Q: What does harmonic transition-state theory on r²SCAN+rVV10//rev-vdW-DF2 give for BF* → B* + F* on Rh(111) (remark: the same calculation in rev-vdW-DF2 missed its lab check on barriers; the slab's lower magnetic state isn't used)?
A: The log10 of the forward rate coefficient in s⁻¹ at 200 °C is -14.0, the log10 of the forward rate coefficient in s⁻¹ at 300 °C is -9.3, the log10 of the forward rate coefficient in s⁻¹ at 400 °C is -6.0 and the log10 of the backward rate constant in site⁻¹ s⁻¹ at 300 °C and unit coverages is 6.7.

Task: estimate the ωB97M-V/SMD//B3LYP-D4 result for Si–N bond scission by HF in water for the SiH₂(NH₂)–NHSiH₃ cluster model of H-rich SiN_x or polysilazane (with 3 extra explicit water molecules and 1 M etchant, via an associative route) (remark: this method missed its lab check; in ωB97M-V/SMD it lies below a neighboring minimum, so is no barrier from that side).
Answer: ΔG(separated reactants → Si-N cleavage TS3) at 25 °C -46.6 kJ mol⁻¹

Q: What does transition-state theory on optB88-vdW//r²SCAN+rVV10 give for the reaction SiMe3(NEt2) → C7H18NSi* + H* (by C-H scission, with the H going to the surface's N; SiMe3(NEt2) = (diethylamino)trimethylsilane) on bare TiN(100) (1.16 nm² cell, gas at 10 Pa) (remark: r2SCAN+rVV10 missed its lab check on sticking probabilities; the product can fall back, so it assumes a further step that takes 1 s; with estimated vibrations)?
A: The log10(r_net / s⁻¹) per site at 150 °C, competing reactions neglected is -14.9, the log10(r_net / s⁻¹) per site at 250 °C, competing reactions neglected is -14.9, the log10(r_net / s⁻¹) per site at 350 °C, competing reactions neglected is -14.8 and the log10(r_net / s⁻¹) per site at 450 °C, competing reactions neglected is -14.7.

Q: What does DFT-r2SCAN give for B at the Ga position in ZnInGaO₄ in R3m, #160 (ordered model, q = +2, B relaxed off-site)?
A: The boron–oxygen separation for the 5th closest O in the combined coordination environment of B and its unrelaxed site is 2.37 Å and the stretching constant k(B–O) for the 5th nearest O among atoms neighboring B or its starting site is 2.1 eV/Å².

Task: estimate the HSE06-D3(BJ)//r²SCAN+rVV10 result for the reaction Ge (adatom) + Al (top layer) → Ge (top layer) + Al (adatom) (an adatom's exchange into the top layer) on clean AlN(112̄0) surface (in-plane supercell area 1.07 nm²) (remark: not checked against measurements).
Answer: reaction energy (ΔE_rxn) 1.12 eV

Task: estimate the rev-vdW-DF2 result for the reaction SiH4* → SiH3* + H* on Si-terminated tetragonal MoSi2(112) precovered with 16.9 Si per nm² (1.24 nm² cell) (remark: this method missed its lab check on clean surfaces' barriers; the surface itself rearranges; the layer rearranges into a lower form than its reference; the layer has a lower arrangement that the search missed; counts from the reactant's rearranged layer).
Answer: forward activation barrier from the adsorbed reactant 0.39 eV and reverse activation energy relative to the separately adsorbed products 1.71 eV

Task: estimate the r²SCAN-D4//ωB97X-D3(BJ) result for the gas-phase dissociative ionization e⁻ + CF3COOH → CF3CO2 + H⁺ + 2 e⁻ (parent molecule: trifluoroacetic acid).
Answer: thermochemical threshold at 0 K 18.01 eV

Q: What does B2GP-PLYP-D3(BJ)//ωB97X-D3(BJ) give for dissociative electron attachment to gas-phase In(SiH₃)₃ producing In(SiH₃)₂⁻ and SiH₃ (remark: not checked against measurements)?
A: The thermochemical threshold at 0 K is 0.64 eV.

Task: estimate the r²SCAN molecular dynamics result for one impact of a neutral 25 eV H atom on clean monoclinic HfO₂(1̄11) surface (incident along the normal, aimed at a point 0.1 Å from the highest Hf atom, on a line that passes 1.69 Å from O at the top and 0.10 Å from Hf 0.9 Å below the top, slab at 0 K, depths below the host's highest atom, negative above it) (remark: one trajectory, not a mean).
Answer: kinetic energy of the projectile at t = 0.1 fs 25.03 eV, kinetic energy of the projectile at t = 1 fs 25.08 eV, kinetic energy of the projectile at t = 1.9 fs 25.17 eV, kinetic energy of the projectile at t = 2.9 fs 24.87 eV, kinetic energy of the projectile at t = 3.8 fs 18.93 eV and kinetic energy of the projectile at t = 4.7 fs 0.68 eV

Q: What does r²SCAN with a full core hole give for an O atom (neighbours In at 2.09 Å (which has 5 O), In at 2.15 Å (6 O), Ga at 2.16 Å (5 O), In at 2.38 Å (6 O)) in In-Ga-O in the amorphous phase (In:Ga at. ratio 3:1) (quenched structure 4, no defects, broadening of 1 eV, energy axis shifted so the ZnO peak matches experiment) (remark: not checked against measurements; a learned potential made the glass)?
A: The cross section at the 1st of 2 maxima in the O K-edge NEXAFS spectrum is 1.13 Mb and the maximum cross-section σ_max of O K-edge absorption peak 2 of 2 is 0.69 Mb.

Task: estimate the PBE0-D3(BJ) result for the gas-phase reaction Hf(NH2)(NMe2)3 → Hf(NH2)(NMe2)2 + NMe2 (remark: not checked against measurements).
Answer: bond dissociation energy at 298 K (as an enthalpy) 369.4 kJ mol⁻¹ and entropy of reaction at 298 K and 1 bar 182 J/(mol K)

Q: What does r²SCAN+rVV10 give for the reaction Mo(MeCp)(CO)2(NO) → Mo(MeCp)(CO)2* + NO* (Mo(MeCp)(CO)2(NO) = dicarbonyl(methylcyclopentadienyl)(nitrosyl)molybdenum) on bare Mo(110) (1.12 nm² cell)?
A: The Mo–N separation at the saddle point for the bond that breaks is 2.87 Å and the lower bound on the magnitude of the imaginary vibrational frequency at the transition state is 78 cm^-1.

Q: What does harmonic transition-state theory on rev-vdW-DF2 give for the reaction AlH(CH3)F* → AlHF* + CH3* on Al/Rh-terminated RhAl(110) (remark: this method missed its lab check on barriers; a bond is so stretched that an adsorbate may be little more than its pieces)?
A: The log10 of the backward rate constant in site⁻¹ s⁻¹ at 300 °C and unit coverages is 8.8.

Q: What does DFT-PBEsol give for P interstitial migration in MgO (path: the lowest for long-range travel, charge +3) (remark: not checked against measurements)?
A: The migration barrier is 1.65 eV.

Q: What does BEEF-vdW on rescaled rev-vdW-DF2 geometries give for B in place of one Cu atom in the top plane of the Cu(110) surface (remark: the same calculation in rev-vdW-DF2 missed its lab check on pure metals; reference state: a whole plane shifted sideways, so it may depend on the slab's size)?
A: The solute segregation energy (zero at the corresponding site 3.7 Å deep, negative where this site is more stable) is -0.66 eV.

Task: estimate the r²SCAN+rVV10 result for the band of the scissor of NH2 bonded to Si (3 modes per cell) at the reacting site before the step N-H* + Hf(NEtMe)4 → N-Hf(NEtMe)3* + HNEtMe on alpha-cristobalite SiO₂ (101) surface carrying 4.9 × 10¹⁴ NH₂/cm² (1.6 nm² per periodic cell) (remark: such values missed their lab check in r2SCAN+rVV10; one of several forms of this termination).
Answer: harmonic vibrational frequency of the band's lowest mode 1562 cm^-1 and maximum harmonic wavenumber among the band's modes 1597 cm^-1

Task: estimate the r²SCAN+rVV10 result for (cyclopentadienyl)trimethoxohafnium adsorbed on a full inhibitor layer of bis(dimethylamino)dimethylsilane (bound by SiMe2(NMe2)2 → SiC6H17N2* + ½ H2; 1.9 per nm²) on bare ruthenium(0001) (in-plane cell area 1.57 nm²) (remark: not checked against measurements).
Answer: energy of molecular adsorption, with negative values meaning bound -0.78 eV

Q: What does DFT-r2SCAN give for rock-salt YS (remark: not checked against measurements)?
A: The ρ₀λ product (constant mean free path approximation) is 10.0 ×10⁻¹⁶ Ω m².

Q: What does LC-ωPBE-D3(BJ)/SMD//B3LYP-D4 with no outer waters give for the aqueous conversion of [AsO2(HO2)2]⁻ (distorted tetrahedral, singlet, ligand bound by 2 O, protonated at O ×2) to [As(HO2)2(OH)4]⁻ (octahedral, singlet, ligand bound by 2 O, protonated at O ×2) (balanced by liquid water; ligand, in any protonation state: peroxide) (remark: not checked against measurements)?
A: The standard-state Gibbs free energy change (25 °C) is 11.2 kJ mol⁻¹.

Task: estimate the DFT-r2SCAN result for an O atom (neighbours Ga at 1.91 Å (which has 3 O), Ga at 2.00 Å (5 O), Zn at 2.05 Å (4 O), Zn at 2.17 Å (4 O); 3.16 Å from the defect) at an O vacancy (charge +1; the missing O was bonded to 1 In, 1 Ga and 2 Zn; nearest metals Ga at 1.6 Å, Zn at 1.9 Å, Zn at 2.3 Å, In at 2.7 Å and Ga at 3.5 Å) in amorphous 1:3:2 indium-gallium-zinc oxide (remark: a learned potential made the glass; this form is never the stable one in HSE06).
Answer: s-channel spin population in the atom's projector augmented-wave sphere 0.005 electrons and p-orbital spin population in the atom's PAW sphere 0.050 electrons

Task: estimate the PBE0-D3(BJ)//ωB97X-D3(BJ) result for the gas-phase dissociative electron attachment e⁻ + TiCp → Ti⁻ + Cp (remark: not checked against measurements; a ground state's spin is unsure).
Answer: thermochemical threshold at 0 K 3.40 eV

Task: estimate the r²SCAN+rVV10 result for the perovskite phase of SrTiO₃ ((111)-oriented film under -1% biaxial strain, space group C2/c) (remark: not checked against measurements; its symmetry isn't settled).
Answer: strain energy referenced to the fully relaxed, stress-free cell 12.6 meV per formula unit and average in-plane stress (tensile positive) -3.7 GPa

Q: What does ωB97M-V/SMD//B3LYP-D4 with no outer waters give for the aqueous species Cu(C₂H₃O₃)(H₂O)₄⁺ (octahedral, doublet, ligand bound by 1 alcohol OH and 1 carboxyl O, protonated at coordinated alcohol O; ligand, in any protonation state: glycolate)?
A: The ligand carboxyl O–Cu Wiberg bond order is 0.26, the Wiberg bond order from Cu to the ligand's alcohol OH is 0.15, the lowest Cu–OH2 Wiberg bond index is 0.07 and the maximum Cu–OH₂ Wiberg bond index is 0.17.

Task: estimate the ωB97X-D3(BJ) result for gaseous ZnCl2(NCMe)⁻ (doublet, in loosely held pieces, anion of: (acetonitrile)dichlorozinc).
Answer: minimum interatomic separation between Zn and Cl 2.284 Å and Zn-N internuclear distance 6.759 Å